Computed values

When the (100) face of zirconium titanium nitride (ZrTi₃N₄) (I4/mmm) (6.5 Å thick film) is calculated with PBEsol, the surface formation energy is 1.43 J m-2.

When a neutral vacant S site (Va_S) in Mo₂SSe₂Te (P6̄m2) (36-atom host supercell, chemical potentials taken from the elemental phases) is calculated with MACE-MPA-0 (machine-learned potential) (remark: doubtful: it includes the strain energy of another functional's geometry), the formation energy is 2.65 eV.

We ran r2SCAN on a neutral vacant K site (Va_K) in potassium barium tantalum oxide (K₂BaTa₃O₉) (P3̄m1) (30-atom simulation cell) and found that its mean outward NN displacement Δr around the defect is 0.012 angstrom and its displacement d_max of the most displaced host atom is 0.085 angstrom.

When Cd₆S₅Se (Cm) is calculated with Stillinger-Weber (force field), the B_0 is 60 GPa.

When substitutional P on the Se site (P_Se) in CoSeBr (P1̄) (on 1 of 12 sublattice sites) is calculated with r2SCAN+rVV10, the cell parameter a is 3.426 angstrom, the unit-cell edge length b is 6.160 angstrom, the unit-cell edge length c is 6.280 angstrom, the average nearest-neighbor distance at the 3-coordinate dopant site is 2.150 angstrom and the relative change in volume per atom is 0.000 %.

We ran optB88-vdW on a neutral vacant Cs site (Va_Cs) (14-fold site) in Cs₂Sr₂AsSb (P4mm) (24-atom simulation cell) (remark: doubtful: the moment doesn't fit the electron count, so bands are partly filled on this k-mesh) and found that its calculated largest energy gap near the Fermi level is 1.095 eV and its calculated HOMO-LUMO gap is 0.000 eV.

We ran DD-r2SCANH on barium calcium sulfide (Ba₂CaS₃) (P3̄m1) and found that its calculated largest energy gap near the Fermi level is 3.654 eV and its calculated HOMO-LUMO gap is 3.654 eV.

When the (100) face of zirconium cobalt phosphide (ZrCo₂P₂) (I4/mmm) (3.7 Å thick film) is calculated with r2SCAN (remark: doubtful: it includes the strain energy of another functional's geometry), the surface formation energy is 1.91 J m-2.

When a thin (0001)-oriented layer of Ta-Ni compound TaNi₃ (roughly 13 Å in thickness, outermost Ni sites occupied by Fe) is calculated with r2SCAN, the total magnetic moment per atom is 0.45 μB per atom.

We ran SevenNet-l3i5 (machine-learned potential) on IrPTe (010) (Pmn2₁) (4.9 Å thick film) and found that its surface formation energy is 1.05 J m-2.

We ran r2SCAN+SOC on substitutional Hg on the Zn site (Hg_Zn) in Mg-Pt-Zn compound Mg₃Pt₃Zn₂ (P6₃/mcm) (on 1 of 8 sublattice sites) and found that its DOS within ~0.4 eV of E_F is 0.343 states/eV per atom.

When 3R-ScAgO₂ (112̄0) (4.8 Å thick film) is calculated with optB88-vdW, the CBM depth below vacuum is 2.75 eV.